Simulation summary

| Formula | Symmetry | Theory | Remark | Result | experiment |
|---|---|---|---|---|---|
| double perovskite MoNiBa2O6 | Fm-3m | HSE | - | ΔH_f -2.39 eV/atom | - |
| Mn4Ni2Zn3O12 | C2/c | r²SCAN+U | - | ΔH_f -1.79 eV/atom | - |
| Ca2Fe7O11 | C2/m | r²SCANh | - | calculated VBM–CBM gap 1.06 eV | - |
| SnMn2CaO6 | R3 | r²SCAN+U | the magnetic order is undecided | largest atom-resolved magnetic moment 4.17 μB; saturation magnetization 0.00 T; lowest energy among non-FM spin configurations, referenced to FM -5 meV per magnetic atom | - |
| cementite (iron carbide) | - | r²SCAN | - | calculated VBM–CBM gap 0.00 eV | band gap = 0 eV (a metal, no gap) |
| TaMgLaSrO6 | Pc | HSE | - | calculated VBM–CBM gap 5.83 eV | - |
| HgTi | P4/mmm | r²SCAN | - | ΔH_f -0.12 eV/atom | - |
| CaSr2AsN | Imma | r²SCAN+rVV10 | - | average volume per atom 24.3 Å³ per atom | - |